Simulation summary

Calculations on a neutral vacant molybdenum site in trigonal Ta₂Mo (space group P-3m1, No. 164) (cell size N_atoms = 36) with DFT-PBEsol yield a density of states within about 0.4 eV of the Fermi level of 1.012 states/eV per atom.

With DD-RSH-CAM, we obtain for rhombohedral NaAg₂InCl₆ (space group R3, No. 146) a computed widest gap near the Fermi level of 5.244 eV and a computed gap between filled and empty levels of 5.244 eV.

With GAM, we obtain for silver at the tungsten position in orthorhombic WAlO₄ (space group Cmmm, No. 65) (sublattice concentration 1/4) (remark: doubtful: a missing or small moment may come from starting with too little spin, or none) a substitution energy of 3.41 eV.

With hybrid DFT (HSE06), we obtain for tetragonal NbCu₂ (space group I4/mmm, No. 139) a computed band gap of 0.00 eV.

With r2SCAN+rVV10, we obtain for an ultrathin sheet of monoclinic Sn₃O₄ (space group P2₁/c, No. 14) (layer number N = 1) a hole mass (harmonic mean over directions) of 1.531 m_e.

Calculations on tetragonal CaPd₂GaGe (space group P4/nmm, No. 129) with r2SCAN+rVV10+SOC (remark: doubtful: it includes the strain energy of another functional's geometry) yield a formation energy of -0.74 eV per atom.

Calculations on Nb5CrCN5 (space group Pm) with rMS-RPBEl (remark: not the ground state) yield a density of states within about 0.4 eV of the Fermi level of 0.380 states/eV per atom, a spin polarisation near the Fermi level of 5.88 % and a largest spin moment on one atom of 2.916 μB.

Calculations on the (0 0 1) surface plane of monoclinic CrRh₂Te₄ (space group C2/m, No. 12) (slab thickness = 17.8 Å) with DFT-PBEsol yield a work function of 4.78 eV.

Calculations on monoclinic PtNiZn₃ (space group C2/c, No. 15) with WC yield a density of states within about 0.2 eV of the Fermi level of 0.299 states/eV per atom.

With OFR2, we obtain for gold at the platinum position (next to 3 Ge, 5 Pt and 2 Si) in monoclinic ordered Pt₃Ge₁.₅Si₀.₅ (space group C2/m, No. 12) (sublattice concentration 1/18) a density of states within about 0.4 eV of the Fermi level of 0.344 states/eV per atom.

Calculations on a neutral Li interstitial in LaYBi2 (space group R-3m) (28-atom cell) with DFT-PBEsol yield a density of states within about 0.4 eV of the Fermi level of 0.201 states/eV per atom.

With M08-HX, we obtain for rhombohedral ordered HgSi₀.₅Ge₀.₅O₃ (space group R-3, No. 148) an onset of strong absorption (10 per μm) of 7.415 eV, a reflectance at 589 nm of 9.457 %, a refractive index at 589 nm of 1.888, an extinction coefficient at 589 nm of 0.000, a refractive index at 193 nm of 2.120 and an extinction coefficient at 193 nm of 0.002.

Calculations on an ultrathin sheet of monoclinic Zr₂WTiTe₈ (space group C2/m, No. 12) (2 ML) with MS-B86bl yield a work function of 4.69 eV.

Calculations on neutral antisite rhodium on the manganese sublattice in tetragonal MgMn₂Rh₃ (space group P4/mmm, No. 123) (cell size N_atoms = 24) with DFT (r2SCAN) yield a mean outward shift of the defect site's first shell of neighbours of 0.022 Å and a largest shift of a host atom of 0.040 Å.

Calculations on potassium at the cesium position in tetragonal CsMg₂Cd₂As₃ (space group P-4m2, No. 115) (sublattice concentration 1/4) with PBEsol0 yield a computed widest gap near the Fermi level of 1.863 eV and a computed gap between filled and empty levels of 1.863 eV.

Calculations on tetragonal Cs₈In₄SeCl₁₉ (space group I4/mmm, No. 139) with DFT (r2SCAN) yield a largest spin moment on one atom of 0.610 μB.